Calculated properties

PET-MAD-S 1.6 (machine-learned potential) gives scandium dioxide (P-1) a V/N of 11 Å^3/atom. r2SCAN meta-GGA predicts that Mg2Bi2O7 (C2/m) has a heat of formation of -1.5 eV atom⁻¹.